Within PET-MAD-S 1.6 (machine-learned potential), rhombohedral Br6LiNaSn2 [No. 146] is found to have a lowest optical phonon at the zone centre (negative if imaginary) of 32.81 cm⁻¹. Within MACE-MPA-0 (machine-learned potential), RuRh2Zn [P4/mmm] is found to have a lowest optical phonon at the zone centre (negative if imaginary) of 118.5 cm⁻¹. trigonal Mg2S3SeZn2 [No. 156] was studied in HSE06, where its lowest optical phonon at the zone centre (negative if imaginary) equals 44.17 cm⁻¹. orthorhombic C3HfNbTa [No. 44] (-0.5% uniaxial strain along [100]) was studied in r²SCAN, where its lowest optical phonon at the zone centre (negative if imaginary) equals 132.6 cm⁻¹. Within HSE06, L21 AlPd2Zr (+3% biaxial strain in the (001) plane) is found to have a lowest optical phonon at the zone centre (negative if imaginary) of 31.63 cm⁻¹. Within r²SCAN+D3(BJ), 1T-Se2V (-1.6% biaxial strain in the (0001) plane) is found to have a lowest optical phonon at the zone centre (negative if imaginary) of 135.7 cm⁻¹. Within PET-OMat-S (machine-learned potential), tetragonal AuFe [No. 129] is found to have a lowest optical phonon at the zone centre (negative if imaginary) of 77.22 cm⁻¹. hexagonal GaInO7Zn4 [No. 194] was studied in PBEsol, where its lowest optical phonon at the zone centre (negative if imaginary) equals 25.11 cm⁻¹.